First-principles data

- reaction Rh(acac)(CO)2* → Rh(CH3C(O)CHC(CH2)O)(CO)2* + H* on Rh(211) precovered with 5.6 Al per nm², 1.78 nm² cell, acac: acetylacetonate: rev-vdW-DF2 (remark: this method missed its lab check on clean surfaces' barriers; it may split as it lands) reaction barrier measured from the adsorbed reactant 1.21 eV
- reaction Mo(CH2CHCH2)Cp(CO)2* → Mo(CH2CHCH2)(CO)2* + (Cp)* on Mo(321) precovered with 10.8 NH per nm², 1.67 nm² cell: rev-vdW-DF2 (remark: this method missed its lab check on clean surfaces' barriers; an adsorbed state may be short-lived; it may split as it lands; the path may rise further; only an estimate, as no saddle converged) reaction barrier measured from the adsorbed reactant 1.91 eV
- the reaction IrCl(CO)3* → IrCl(CO)2* + CO* on Ir(111) precovered with 6.8 Cl per nm², 1.03 nm² cell: optB88-vdW//rev-vdW-DF2 (remark: the same calculation in rev-vdW-DF2 missed its lab check on clean surfaces' barriers; the layer rearranges into a higher form than its reference, and a lower one may exist) reaction barrier measured from the adsorbed reactant 0.42 eV, transition-state level on the energy profile, with the gas-phase reactant as zero -1.30 eV, ΔΔE_TS (covered − clean, each vs. gas phase) 1.91 eV
- Al(CH3CH(CH2)CH3)(acac)* → Al(CH3CH(CH2)CH3)* + acac* on Al/Ru-terminated RuAl(110), acac: acetylacetonate: r2SCAN+rVV10//rev-vdW-DF2 (remark: the same calculation in rev-vdW-DF2 missed its lab check; DFT didn't follow the whole path; the slab's lower magnetic state isn't used) reaction barrier measured from the adsorbed reactant 1.03 eV
- N2O* → NO* + N* on Ru(0001) precovered with 1.3 dmpd nm⁻², 1.59 nm² cell, dmpd: 2,4-dimethylpentadienyl: optB88-vdW//rev-vdW-DF2 (remark: the same calculation in rev-vdW-DF2 missed its lab check on clean surfaces' barriers) reaction barrier measured from the adsorbed reactant 0.21 eV, transition-state energy relative to the separately adsorbed products 2.28 eV, transition-state level on the energy profile, with the gas-phase reactant as zero -1.33 eV
- reaction Al(C2H5)3* → Al(C2H5)2* + C2H5* on Al/Ni-terminated NiAl(110) precovered with 3.0 (EtCp) per nm², 1.64 nm² cell: rev-vdW-DF2 (remark: this method missed its lab check on clean surfaces' barriers; it may split as it lands) reaction barrier measured from the adsorbed reactant 1.56 eV
- elementary step Zr(CH3CH(CH2)CH3)Cl3* → ZrCl3* + CH3CH(CH2)CH3* on Al-terminated D0_23 ZrAl3(110): r2SCAN+rVV10//rev-vdW-DF2 (remark: the same calculation in rev-vdW-DF2 missed its lab check) reaction barrier measured from the adsorbed reactant 0.61 eV
- SiCl4* dissociating to SiCl3* + Cl* on Ni/Si-terminated NiSi(111) at 1.9 Me-amd/nm², 1.54 nm² cell, Me-amd: N,N'-dimethylacetamidinate: r2SCAN+rVV10//rev-vdW-DF2 (remark: the same calculation in rev-vdW-DF2 missed its lab check on clean surfaces' barriers; the search may have missed a lower arrangement of the layer; the saddle is mainly another motion than the bond's breaking) reaction barrier measured from the adsorbed reactant 0.77 eV, transition-state level on the energy profile, with the gas-phase reactant as zero 0.21 eV
- reaction AlI3* → AlI2* + I* on Al-terminated θ-CuAl2(001) precovered with 2.2 Me-amd per nm², 1.83 nm² cell, Me-amd: N,N'-dimethylacetamidinate: RPBE//rev-vdW-DF2 (remark: the layer rearranges into a higher form than its reference, and a lower one may exist; the layer has a lower arrangement that the search missed) reaction barrier measured from the adsorbed reactant 0.64 eV
- fragmentation of surface-bound Co(CO)3(NO) into surface-bound Co(CO)2(NO) and CO on CoAl(110) with Al/Co termination and a pre-existing Co adlayer of 17.6 atoms nm⁻², 0.91 nm² cell: r2SCAN+rVV10//rev-vdW-DF2 (remark: the same calculation in rev-vdW-DF2 missed its lab check on clean surfaces' barriers; the energy of spin polarization is rev-vdW-DF2's; it may split as it lands; only an estimate, as no saddle converged; the slab's lower magnetic state isn't used; further bonds break past the saddle) reaction barrier measured from the adsorbed reactant 0.14 eV
- reaction HfH(cyclo[CCHCHCHCH])CpCl* → HfH(cyclo[CCHCHCHCH])Cl* + (Cp)* on Hf/N-terminated HfN(100): optB88-vdW//rev-vdW-DF2 (remark: the same calculation in rev-vdW-DF2 missed its lab check; the barrier may be far too high, as the path may not begin at the reactant's lowest pose; the saddle is mainly another motion than the bond's breaking) reaction barrier measured from the adsorbed reactant 0.83 eV
- reaction cyclo[CCHCHCHCH]* → cyclo[CCCHCHCH]* + H* on Mo/N-terminated β-Mo2N(001): RPBE//rev-vdW-DF2 reaction barrier measured from the adsorbed reactant 0.56 eV
- the reaction Cu(acac)2* → Cu(acac)* + acac* on Al/Cu-terminated η2-CuAl(001) (axes b < c < a), acac: acetylacetonate: rev-vdW-DF2 (remark: this method missed its lab check; it probably has a faster way to split) reaction barrier measured from the adsorbed reactant 0.30 eV, transition-state level on the energy profile, with the gas-phase reactant as zero -4.11 eV
- the reaction SiF3I* → SiF3* + I* on Si-terminated HfSi(210) (axes b < c < a): optB88-vdW//rev-vdW-DF2 (remark: the same calculation in rev-vdW-DF2 missed its lab check) reaction barrier measured from the adsorbed reactant 0.16 eV, transition-state level on the energy profile, with the gas-phase reactant as zero -0.61 eV
- surface scission of the Co–CH3CH(CH3)NCHCNCH(CH3)CH3 bond, Co(CH3CH(CH3)NCHCNCH(CH3)CH3)* → Co* + CH3CH(CH3)NCHCNCH(CH3)CH3*, on CoSi2(110) with mixed Co/Si termination: r2SCAN+rVV10//rev-vdW-DF2 (remark: the same calculation in rev-vdW-DF2 missed its lab check; an earlier saddle may be higher) reaction barrier measured from the adsorbed reactant 0.20 eV